DFT results

At the transition-state theory on ωB97M-V//r²SCAN+rVV10 (no better than guessing on published processes) level, the initial uptake of Mo(CO)6 with no inhibitor on Si(100)-(2×1), with one NH2 and one H on each dimer, and every NH2 on the same side of the row versus amorphous SiO2 with 4.1 OH per nm² (10 Pa precursor partial pressure) (remark: r2SCAN+rVV10 missed its lab check on sticking probabilities; first steps on ideal surfaces, not a film's selectivity; one patch of a glass that a learned potential made; the slab has a lower form; this approach missed its lab check on selectivity) shows a log₁₀(r_A/r_B) with A = nitrided Si and B = SiO2 at 150 °C of -7.7, a log₁₀(r_A/r_B) with A = nitrided Si and B = SiO2 at 250 °C of -6.2 and a log₁₀(r_A/r_B) with A = nitrided Si and B = SiO2 at 350 °C of -5.1.